Calculated properties

When an In atom (bonded to 6 O; 3.25 Å from the defect) at an O vacancy holding one H (charge -1; as H on metal; the missing O was bonded to 2 In and 1 Ga; nearest metals Ga at 1.8 Å, In at 2.0 Å, In at 2.4 Å, In at 3.4 Å and In at 3.5 Å) in amorphous indium-gallium oxide (2:1 In:Ga) is calculated with HSE06 on r2SCAN geometries (remark: such values missed their lab check, which had only other elements; a learned potential made the glass; it may ionize in a larger cell; metals trap two of the electrons, and in HSE06 such forms are almost never as stable as charge +1; includes a lasting rearrangement of the glass), the C_Q(¹¹⁵In) is 54 MHz.
When an In atom (bonded to 6 O; 3.75 Å from the defect) at an O vacancy with one H 2.3 Å away (charge -1; as H on metal; the missing O was bonded to 1 In and 2 Zn; the metals nearest to the vacant site are Zn at 1.5 Å, Zn at 1.6 Å, In at 1.8 Å, In at 3.0 Å and In at 3.7 Å) in amorphous In-Zn oxide (In:Zn = 5:1) is calculated with HSE06 on r2SCAN geometries (remark: such values missed their lab check, which had only other elements; a learned potential made the glass; it may ionize in a larger cell; metals trap two of the electrons, and in HSE06 such forms are almost never as stable as charge +1), the C_Q(¹¹⁵In) is 182 MHz.
When an In atom (bonded to 6 O; 3.70 Å from the defect) at interstitial H (charge -1; as a hydroxyl; nearest metals Zn at 2.5 Å, Zn at 2.7 Å, In at 2.7 Å, In at 3.0 Å and In at 3.0 Å) in amorphous indium-zinc oxide (2:1 In:Zn) is calculated with r2SCAN meta-GGA (remark: such values missed their lab check, which had only other elements; a learned potential made the glass; the structure isn't a minimum in HSE06; it may ionize in a larger cell; metals trap two of the electrons, and in HSE06 such forms are almost never as stable as charge +1; includes a lasting rearrangement of the glass; the sign means little, as η is near 1), the C_Q(¹¹⁵In) is -131 MHz and the electric-field-gradient (EFG) asymmetry η is 0.99.
We ran r2SCAN meta-GGA on an In atom (bonded to 5 O; 2.52 Å from the defect) at interstitial H (charge +1; as a hydroxyl; nearest metals In at 2.5 Å, In at 2.6 Å, In at 2.8 Å, In at 2.9 Å and Ga at 3.1 Å) in amorphous 2:3:1 indium-gallium-zinc oxide (remark: such values missed their lab check, which had only other elements; a learned potential made the glass) and found that its C_Q(¹¹⁵In) is 251 MHz and its electric-field-gradient (EFG) asymmetry η is 0.70.